Computed values

HSE06 gives Sc5FePo6 in P-31m (remark: not the ground state) a largest on-site spin moment of 2.918 μB.